Simulation summary

We ran r2SCAN meta-GGA on SrIn3Ga (space group I4mm) and found that its width of the hyperbolic region is 0.13 eV and its average interband ε₂ between 800 and 2500 nm is 26. We ran r²SCAN with spin–orbit coupling on ThOSe (space group P4/nmm) and found that its valence-band spin-orbit splitting ΔSO is 0.73 eV, its valence-band spin-splitting energy is 0.00 meV, its valence-band spin-splitting coefficient α is 0.00 eV Å, its SOC-induced conduction-band spin splitting is 0.00 meV and its linear spin-splitting coefficient of the conduction band is 0.00 eV Å. When Ni5Rh2 (space group C2/c) is calculated with r2SCAN meta-GGA, the net magnetic moment μ is 0.87 Bohr magnetons per atom. We ran r2SCAN meta-GGA on La2Rh3AuGa4 (space group P-4m2) (remark: elastically unstable) and found that its single-crystal elastic constant C11 is 128 GPa, its single-crystal elastic constant C12 is 95.9 GPa, its single-crystal elastic constant C13 is 116 GPa, its single-crystal elastic constant C33 is 151 GPa, its single-crystal elastic constant C44 is 34.8 GPa and its single-crystal elastic constant C66 is -14.1 GPa. When AgPbUS4 (space group Imma) is calculated with r²SCAN+rVV10, the me* along b is 6.4 m_e, the electron effective mass along [001] is 9.0 m_e and the electron effective mass me* along the a direction is 14 m_e. When SrCoGe2 (space group Cmcm) is calculated with r2SCAN meta-GGA, the ρλ along the worst axis is 43.4 ×10⁻¹⁶ Ω m². When La3Ga3Al2 (space group Cmcm) is calculated with r2SCAN meta-GGA, the Ga 4p electron count per atom (filled states) is 2.2, the occupied Ga 4p band centre relative to EF is -2.05 eV, the Al 3p electron count per atom (filled states) is 2.0 and the occupied Al 3p band centre relative to EF is -2.87 eV. We ran r2SCAN meta-GGA on Li2PuSbS4 (space group P2/m) and found that its V/N is 21.0 Å^3/atom.